We ran r²SCAN on SrRu2Si2 (I4/mmm) and found that its V/N is 18.4 Å3/atom.
We ran r²SCAN on SmOs2B2 (Fddd, #70) and found that its V/N is 14.9 Å3/atom.
When 10^20.5 cm⁻³ Mg-doped CuGaO2 from growth at 1100 °C, Cu share 1 and anion share 0.65 is calculated with HSE06 defect energies in mass-action equilibrium, the log₁₀ of the hole density in cm⁻³ is 18.69.
We ran r2SCAN+rVV10 on ordered SrBr1.6Cl0.4 (P4/n, #85) and found that its ρ_calc is 4.20 g cm⁻³, its decomposition energy ΔEd (compound minus competing phases) is 0 meV atom⁻¹ and its atomisation energy per atom is 4.15 eV atom⁻¹.